Simulation summary

* post-reactive complex for WCl5 + AlH3 → WHCl4 + AlH2Cl (ligand exchange, gas phase), 2S+1 = 2: ωB97X-V Σq_Hirshfeld (atoms of reactant 1) -0.15 e, net unpaired spin population on the atoms from the first reactant 0.98
* the reactant complex of the gas-phase oxidative addition Ru(PhEt) + CH3OH → RuH(CH3O)(PhEt), triplet; PhEt: ethylbenzene: ωB97X-D3(BJ) Σq_Hirshfeld (atoms of reactant 1) -0.15 e, net unpaired spin population on the atoms from the first reactant 1.95
* the reactant complex of the gas-phase reaction Ru(cymene) + Si(OH)4 → RuH(OSi(OH)3)(cymene), triplet; second reactant: a molecular model of a silanol, in a model with no Si-H; surface modeled: silica; cymene: p-cymene: ωB97X-D3(BJ) Σq_Hirshfeld (atoms of reactant 1) 0.01 e, net unpaired spin population on the atoms from the first reactant 1.93
* initial complex formed between RhCl3 and HCOOH in the gas phase before protolytic cleavage to Rh(HCOO)Cl2 and HCl, singlet state: ωB97X-D3(BJ) Σq_Hirshfeld (atoms of reactant 1) -0.13 e